Boltzmann transport at a constant relaxation time (r2SCAN's bands fitted to HSE06's, with spin-orbit coupling) run on SrO2 in C2/c finished: conductivity mass with 10²¹ holes per cm³ at 600 K = 4.73 mₑ, Seebeck coefficient with 10²¹ holes per cm³ at 600 K from the bands alone = 256 μV/K, ratio of the best axis's peak power factor with electrons at 600 K to the worst axis's at that doping = 30.6, ratio of the best axis's peak power factor with holes at 600 K to the worst axis's at that doping = 4.4, complexity factor with 10²¹ electrons per cm³ at 600 K = 7.8, complexity factor with 10²¹ holes per cm³ at 600 K = 2.1